## CsBiZnTe3 (Cmcm)
a fit to the RPA's screening (on r2SCAN's bands) results
screening parameter: 1.11 Å⁻¹

## Sc₂TiO₅ (#36)
a fit to the RPA's screening (on r2SCAN's bands) results
screening parameter: 1.39 Å⁻¹

## Lu2O2(O2) (C2/m)
a fit to the RPA's screening (on r2SCAN's bands) results
screening parameter: 1.51 Å⁻¹

## As₂S₅ (#43)
a fit to the RPA's screening (on r2SCAN's bands) results
screening parameter: 1.13 Å⁻¹

## Ga₂SiO₅ (#2)
a fit to the RPA's screening (on r2SCAN's bands) results
screening parameter: 1.47 Å⁻¹

## H-LaBO3 (P21/m)
a fit to the RPA's screening (on r2SCAN's bands) results
screening parameter: 1.43 Å⁻¹

## ordered Ge₀.₅Si₀.₅S₂ (#82)
a fit to the RPA's screening (on r2SCAN's bands) results
screening parameter: 1.23 Å⁻¹

## ordered Cd₀.₈Zn₀.₂Te (#160)
a fit to the RPA's screening (on r2SCAN's bands) results
screening parameter: 1.13 Å⁻¹

## K₂PdTe₂ (#71)
a fit to the RPA's screening (on r2SCAN's bands) results
screening parameter: 1.12 Å⁻¹

## Ca₂SnO₄ (#55)
a fit to the RPA's screening (on r2SCAN's bands) results
screening parameter: 1.43 Å⁻¹

## Y₃GaO₆ (#36)
a fit to the RPA's screening (on r2SCAN's bands) results
screening parameter: 1.43 Å⁻¹

## Ga₂GeTe (#122)
a fit to the RPA's screening (on r2SCAN's bands) results
screening parameter: 1.16 Å⁻¹

## CaRh₂O₄ (#62)
a fit to the RPA's screening (on r2SCAN's bands) results
screening parameter: 1.48 Å⁻¹

## CaZn₂N₂ (#164)
a fit to the RPA's screening (on r2SCAN's bands) results
screening parameter: 1.41 Å⁻¹

## ilmenite NaSbO₃
a fit to the RPA's screening (on r2SCAN's bands) results
screening parameter: 1.38 Å⁻¹

## Rb₂PaF₇ (#15)
a fit to the RPA's screening (on r2SCAN's bands) results
screening parameter: 1.41 Å⁻¹

## Si2TeS2 (Cc)
a fit to the RPA's screening (on r2SCAN's bands) results
screening parameter: 1.12 Å⁻¹

## Sc₂O₃ (#167)
a fit to the RPA's screening (on r2SCAN's bands) results
screening parameter: 1.46 Å⁻¹

## CaSc2S4 (Pnma)
a fit to the RPA's screening (on r2SCAN's bands) results
screening parameter: 1.30 Å⁻¹

## CaZrTeO₆ (#149)
a fit to the RPA's screening (on r2SCAN's bands) results
screening parameter: 1.41 Å⁻¹

## Al₂WO₆ (#136)
a fit to the RPA's screening (on r2SCAN's bands) results
screening parameter: 1.44 Å⁻¹

## β-B₂O₃
a fit to the RPA's screening (on r2SCAN's bands) results
screening parameter: 1.57 Å⁻¹

## MgAl₂GeN₄ (#121)
a fit to the RPA's screening (on r2SCAN's bands) results
screening parameter: 1.39 Å⁻¹

## CdAlSbS (Pmn21)
a fit to the RPA's screening (on r2SCAN's bands) results
screening parameter: 1.16 Å⁻¹

## ordered Ga₀.₇₅Al₀.₂₅Sb (#215)
a fit to the RPA's screening (on r2SCAN's bands) results
screening parameter: 1.14 Å⁻¹

## Na₄SiO₄ (#2)
a fit to the RPA's screening (on r2SCAN's bands) results
screening parameter: 1.32 Å⁻¹

## alpha-SrAl₂O₄
a fit to the RPA's screening (on r2SCAN's bands) results
screening parameter: 1.37 Å⁻¹

## calcium ferrite-type SrIn₂O₄
a fit to the RPA's screening (on r2SCAN's bands) results
screening parameter: 1.42 Å⁻¹

## YGaTe2 (P21/m)
a fit to the RPA's screening (on r2SCAN's bands) results
screening parameter: 1.24 Å⁻¹

## La₃Ga₅SiO₁₄ (#143)
a fit to the RPA's screening (on r2SCAN's bands) results
screening parameter: 1.42 Å⁻¹

## ZnBeO₂ (#33)
a fit to the RPA's screening (on r2SCAN's bands) results
screening parameter: 1.49 Å⁻¹

## AgAlTeS (#9)
a fit to the RPA's screening (on r2SCAN's bands) results
screening parameter: 1.21 Å⁻¹